Computed values

HfZr2Rh3, (001)-oriented film, about 15 Å thick, orientation given in the ordered crystal's axes, with iridium in place of the outermost rhodium
functional: HSE06
DOS within ~0.2 eV of EF: 0.299 states/eV per atom

CsGaP (No. 71), germanium dopant on a phosphorus site, sublattice concentration 1/10
functional: PBEsol
substitution energy E_sub: 1.2 eV

Sc2AsSb (P4/mmm), Se substituting for As, 1 in 8
functional: HSE12s
DOS within ~0.4 eV of EF: 0.133 states/eV per atom

VGa2Al8 (No. 2), (001) surface plane, 20.8 Å thin film
functional: LDA
work function φ: 4.4 eV

Cu2CdSiS2Te2 (No. 42), antimony dopant on a tellurium site, sublattice concentration 1/8
functional: PBEsol
substitution energy E_sub: 0.9 eV

B8 aluminum phosphide, tellurium dopant on a phosphorus site, sublattice concentration 1/18
functional: r2SCAN
DOS within ~0.4 eV of EF: 0.066 states/eV per atom

MgAlB4 (No. 191), tin dopant on an aluminum site, sublattice concentration 1/4
functional: OFR2
DOS within ~0.4 eV of EF: 0.099 states/eV per atom

Pb5SnSe3Te3 (No. 8), neutral tin on the tellurium site (site 1 of 3), 36 atoms/cell
functional: optB88-vdW
remark: doubtful: the moment doesn't fit the electron count, so bands are partly filled on this k-mesh
computed maximum gap around the Fermi energy: 0.201 eV
computed electronic gap between occupied and empty levels: 0.000 eV

Pd2AgSn4 (No. 166), (10-11) surface plane, 7.5 Å thin film
functional: r2SCAN
specific surface energy: 0.7 J/m²

Ge9C (No. 8), (010) surface plane, 5.8 Å thin film
functional: HSE03
remark: doubtful: it includes the strain energy of another functional's geometry
specific surface energy: 1.0 J/m²

BaAl2S4 (I422), (100) surface, 7.7 Å film
functional: r2SCAN
computed bandgap: 3.9 eV
experiment: bulk BaAl2S4 (cubic, Pa-3): band gap 4.1 eV

Na5GaGe2 (No. 11)
functional: DD-r²SCANH+SOC
computed maximum gap around the Fermi energy: 0.660 eV
computed electronic gap between occupied and empty levels: 0.660 eV

Cu2Ru3O8 (C2/m), (100) surface, 9.4 Å film
functional: LDA
remark: doubtful
work function φ: 5.6 eV

Pt7Ag5 (No. 10)
functional: r2SCAN
atomic volume: 16 Å³/atom

TiNbMoAl (P4mm)
functional: r2SCAN
DOS within ~0.2 eV of EF: 0.466 states/eV per atom
Fermi-surface average of vF: 2.922 10⁵ m/s

Zr5S4 (No. 87)
functional: r2SCAN
E_form: -1.5 eV per atom

ordered Cd0.375Zn0.625Te (No. 25), iodine dopant on a tellurium site (site 5 of 6), sublattice concentration 1/16
functional: LDA
remark: doubtful: it includes the strain energy of another functional's geometry
substitution energy E_sub: 0.5 eV

ordered Sc0.5Ga0.25Al0.25N (No. 6), cadmium dopant on a gallium site, sublattice concentration 1/4
functional: PBEsol
substitution energy E_sub: 3.4 eV

As8Se3 (No. 166)
functional: r²SCAN+D3(BJ)
DOS within ~0.4 eV of EF: 0.101 states/eV per atom

TaNb2MoS8 (No. 187)
functional: r²SCAN+D3(BJ)
max. atomic spin moment ms: 0.513 μ_B

Ta2NbSi2 (No. 127), (100) surface plane, 6.7 Å thin film
functional: PBEsol
specific surface energy: 2.8 J/m²

Y2SSeH2 (No. 164), (11-20) surface plane, 9.4 Å thin film
functional: WC
ionization potential (IP): 4.9 eV

Ga3AlN3As (Pm), Sn substituting for Ga (site 4 of 6), 1 in 12
functional: HSE06
DOS within ~0.4 eV of EF: 0.040 states/eV per atom

Si2CN4 (No. 41)
functional: DD-r²SCANH
computed maximum gap around the Fermi energy: 7.233 eV
computed electronic gap between occupied and empty levels: 7.233 eV